With HSE06-D3(BJ)//r²SCAN+rVV10 with a ωB97M-V cluster correction, we obtain for the etch step (*Ge)(*GeH)2GeBr + H2O(g) → (*Ge)(*GeH)GeBr(OH) + *GeH2 (H2O breaking the Ge-Ge chain bond) on Ge(110), with one H on each top Ge atom (1.36 nm² cell) (remark: not checked against measurements) an E_ads of the reactant (negative if bound) of -0.21 eV and a product energy minus the sum of the isolated reactant energies of 1.28 eV. Calculations on the reaction O-H* + AlMe3 → O-AlMe2* + CH4 (first ligand exchange) on α-quartz SiO₂(0001) with 9.7 geminal silanol groups per nm² (1.44 nm² surface cell) with r²SCAN+rVV10 (remark: not checked against measurements) yield a reactant adsorption energy (negative if bound) of -1.05 eV, a net reaction energy including product desorption, from separated reactants to separated products of -2.02 eV, an overall reaction energy at the best site found, separated reactants to separated products of -2.87 eV, a reaction energy ΔE, separated reactants → adsorbed products (before desorption) of -2.21 eV and an energy of desorption of the gaseous product of 0.19 eV. Calculations on the etch step (*Si)3Si• + PF5(g) → (*Si)3SiF + PF4(g) (the dangling bond taking F from PF5) on Si(111) with every top Si atom bearing a single F (1.15 nm² surface cell) with r²SCAN+rVV10 (remark: not checked against measurements; a structure isn't fully relaxed) yield a reactant adsorption energy before reaction (negative means binding) of -0.27 eV, a reaction energy ΔE = E(separated products) − E(separated reactants) of -0.14 eV and a reaction energy before product desorption, relative to the separated reactants of -0.34 eV. With HSE06-D3(BJ)//r²SCAN+rVV10 with a ωB97M-V cluster correction, we obtain for the reaction N-Ta(NH2)2(NMe2)2* + NH3 → N-Ta(NH2)3(NMe2)* + HNMe2 (co-reactant's ligand exchange; following N-H* + Ta(NMe2)5 → N-Ta(NMe2)4* + HNMe2 and then N-Ta(NMe2)4* + NH3 → N-Ta(NH2)(NMe2)3* + HNMe2 and then N-Ta(NH2)(NMe2)3* + NH3 → N-Ta(NH2)2(NMe2)2* + HNMe2; the grafted Ta is bonded to one NH of the surface) on β-Si₃N₄(0001) (NH₂: 6.0/nm², NH: 6.0/nm²) (1.50 nm² supercell) (remark: not checked against measurements) an E_ads before reaction (negative = bound) of -0.42 eV, a reaction energy after byproduct desorption, relative to the separated reactants of 0.01 eV and a ΔE (separated reactants → adsorbed products, before desorption) of 0.11 eV.